A Ga atom (neighbours O at 1.86, 1.90, 1.91 and 1.94 Å; nearest metal Zn at 2.94 Å; 2.05 Å from the defect) at an O vacancy (charge +1; the missing O was bonded to 2 In and 2 Ga; nearest metals In at 2.0 Å, Ga at 2.1 Å, Ga at 2.3 Å, In at 2.6 Å and Zn at 2.9 Å) in amorphous InGaZnO<sub>4</sub> was studied in LAK on r²SCAN geometries (remark: a learned potential made the glass; it may ionize in a larger cell; this form is never the stable one in HSE06), where its integrated s spin density within the atom's PAW sphere equals 0.013 electrons, its l = 1 projected spin population in the atom's PAW augmentation sphere equals 0.023 electrons and its local d spin magnetization in the PAW sphere equals 0.015 electrons.